Compound & Symmetry & Theory & Result \\
\hline
Sc12Ni6Al & Im-3 & DFT (r2SCAN) & Sc 3d orbital occupancy per atom 1.9; mean energy of the filled scandium 3d states measured from the Fermi level -1.49 eV; Ni 3d orbital occupancy per atom 8.9; mean energy of the filled nickel 3d states measured from the Fermi level -2.25 eV; Al 3p orbital occupancy per atom 3.0; mean energy of the filled aluminum 3p states measured from the Fermi level -1.67 eV \\
Bi2ScO4F & P4/mmm & DFT (r2SCAN) & Bi 6s orbital occupancy per atom 1.7; normalized first moment of the occupied Bi 6s projected density of states about the VBM -8.19 eV; Bi 6p orbital occupancy per atom 1.4; normalized first moment of the occupied Bi 6p projected density of states about the VBM -3.54 eV; Sc 3d orbital occupancy per atom 1.1; normalized first moment of the occupied Sc 3d projected density of states about the VBM -2.93 eV \\
intermetallic Hf$_{4}$CoNi$_{3}$ & Pmm2 & DFT (r2SCAN) & Hf 5d orbital occupancy per atom 3.1; mean energy of the filled hafnium 5d states measured from the Fermi level -2.42 eV; Co 3d orbital occupancy per atom 7.9; mean energy of the filled cobalt 3d states measured from the Fermi level -1.97 eV; Ni 3d orbital occupancy per atom 8.8; mean energy of the filled nickel 3d states measured from the Fermi level -2.43 eV \\
gadolinium molybdenum oxide (Gd$_{3}$MoO$_{7}$) & Pnma & r²SCAN+U & Gd 5d orbital occupancy per atom 1.2; normalized first moment of the occupied Gd 5d projected density of states about the VBM -3.53 eV; Gd 4f orbital occupancy per atom 7.1; normalized first moment of the occupied Gd 4f projected density of states about the VBM -3.35 eV; Mo 4d orbital occupancy per atom 3.5; normalized first moment of the occupied Mo 4d projected density of states about the VBM -4.81 eV \\
strontium cobalt zirconium oxide (Sr$_{2}$CoZrO$_{6}$) & Fm$\bar{3}$m & r²SCAN+U & Co 3d orbital occupancy per atom 6.8; normalized first moment of the occupied Co 3d projected density of states about the VBM -3.76 eV; Zr 4d orbital occupancy per atom 1.9; normalized first moment of the occupied Zr 4d projected density of states about the VBM -3.26 eV; O 2p orbital occupancy per atom 5.1; normalized first moment of the occupied O 2p projected density of states about the VBM -2.23 eV \\
Tl3Pb2UTe6 & C2/m & r²SCAN+rVV10 & Tl 6s orbital occupancy per atom 1.9; normalized first moment of the occupied Tl 6s projected density of states about the VBM -4.59 eV; Tl 6p orbital occupancy per atom 1.1; Pb 6s orbital occupancy per atom 1.9; normalized first moment of the occupied Pb 6s projected density of states about the VBM -7.26 eV; Pb 6p orbital occupancy per atom 1.8 \\
intermetallic TaW$_{2}$ & Fmmm & DFT (r2SCAN) & Ta 5d orbital occupancy per atom 4.1; mean energy of the filled tantalum 5d states measured from the Fermi level -2.12 eV; W 5d orbital occupancy per atom 4.9; mean energy of the filled tungsten 5d states measured from the Fermi level -2.58 eV \\
C$_{17}$H$_{22}$O$_{5}$S & P1 & r²SCAN+rVV10 & C 2p orbital occupancy per atom 2.7; normalized first moment of the occupied C 2p projected density of states about the VBM -5.44 eV; H 1s orbital occupancy per atom 0.7; normalized first moment of the occupied H 1s projected density of states about the VBM -5.58 eV; O 2p orbital occupancy per atom 4.4; normalized first moment of the occupied O 2p projected density of states about the VBM -4.51 eV \\